Task: estimate the derived from HSE06, and from the study of self-trapping (r2SCAN, with the carrier's self-interaction removed), with any spin-orbit correction result for β-In2S3.
Answer: calculated bandgap with any SOC correction, minus the depth of the hole polaron level 0.85 eV

Q: What does derived from HSE06, and from the study of self-trapping (r2SCAN+rVV10, with the carrier's self-interaction removed), with any spin-orbit correction give for Bi2(SeO3)2(SeO4) (space group C2/c)?
A: The calculated bandgap with any SOC correction, minus the depth of the hole polaron level is 2.76 eV.

Task: estimate the derived from HSE06, and from the study of self-trapping (r2SCAN, with the carrier's self-interaction removed), with any spin-orbit correction result for Na2ZnSnS4 (space group Pc).
Answer: calculated bandgap with any SOC correction, minus the depth of the hole polaron level 2.29 eV

Task: estimate the derived from HSE06, and from the study of self-trapping (r2SCAN+rVV10, with the carrier's self-interaction removed), with any spin-orbit correction result for SmBi3O4Cl4 (space group Pmm2) (remark: 4f levels left out).
Answer: calculated bandgap with any SOC correction, minus the depth of the hole polaron level 2.56 eV

Q: What does derived from HSE06, and from the study of self-trapping (r2SCAN+rVV10, with the carrier's self-interaction removed), with any spin-orbit correction give for RbC3O3 (space group C2/m)?
A: The calculated bandgap with any SOC correction, minus the depth of the hole polaron level is 0.45 eV.

Task: estimate the derived from HSE06, and from the study of self-trapping (r2SCAN, with the carrier's self-interaction removed), with any spin-orbit correction result for ferroelectric LiNbO3 (space group R3c).
Answer: calculated bandgap with any SOC correction, minus the depth of the hole polaron level 2.89 eV

Task: estimate the derived from HSE06, and from the study of self-trapping (r2SCAN, with the carrier's self-interaction removed), with any spin-orbit correction result for CaAl2O4 (space group P21/c).
Answer: calculated bandgap with any SOC correction, minus the depth of the hole polaron level 3.12 eV

Task: estimate the derived from HSE06, and from the study of self-trapping (r2SCAN+rVV10, with the carrier's self-interaction removed), with any spin-orbit correction result for hexagonal InGaO3 (space group P63/mmc).
Answer: calculated bandgap with any SOC correction, minus the depth of the hole polaron level 1.84 eV